Calculations on hafnium on the tantalum site in TaCoSi (Pnma) (1-in-8 replacement) with r²SCAN yield a DOS near EF (about ±0.4 eV) of 0.432 states/eV per atom. With HSE, we obtain for the (010) surface plane of CaMg5Sn6 (C2/m) (7.2 Å slab) a DOS near EF (about ±0.2 eV) of 0.408 states/eV per atom. With GGA-PBEsol, we obtain for the (100) surface of CsRbBr2F2 (I4mm) (8.3 Å film) a theoretical bandgap of 1.60 eV. With r²SCAN, we obtain for Mg2PbMnO6 (R3) a maximum local spin moment of 2.656 Bohr magnetons. Calculations on arsenic on the oxygen site in reidite (zirconium orthosilicate) (I41/a) (1-in-16 replacement) with AM05 yield a theoretical gap between the highest occupied and lowest unoccupied levels of 0.326 eV. Calculations on the (100) surface plane of gamma-tellurium dioxide (P212121) (6.4 Å slab) with SG4 yield an EA of 3.71 eV. With MS-PBEl, we obtain for the (110) surface plane of CaPdBi (F-43m) (9.5 Å slab) (remark: doubtful: it includes the strain energy of another functional's geometry) a γ_surf of 0.68 J m⁻². Calculations on cobalt on the copper site (4-fold site) in Mn3Cu3Se8 (R-3m) (1-in-6 replacement) with OFR2 (remark: doubtful) yield a DOS near EF (about ±0.4 eV) of 0.534 states/eV per atom, a spin polarization P close to the Fermi level of 15.15 %, a total spin magnetic moment of the cell of 15.39 Bohr magnetons and a maximum local spin moment of 3.021 Bohr magnetons. Calculations on the (100) surface plane of Co2NiAl (I-4m2) (7.3 Å slab) with r²SCAN yield a DOS near EF (about ±0.2 eV) of 0.761 states/eV per atom, a spin polarization P close to the Fermi level of -56.78 % and a maximum local spin moment of 1.967 Bohr magnetons. Calculations on Ge2MgSb7Te14 (Pm) (dopants on nearby sites) with rVV10 (remark: doubtful) yield a defect–defect interaction energy (negative if attractive) of 0.154 eV. With HSE03, we obtain for chlorine on the bromine site (next to 3 Mn) in a sheet of PbMn2Br6 (1-in-18 replacement) an EA of 3.23 eV. Calculations on neutral copper in an interstitial position in ordered In0.2Ga0.4Al0.4P (I-4m2) (30-atom host supercell, chemical potentials taken from the elemental phases) with r²SCAN yield a formation enthalpy of 2.17 eV.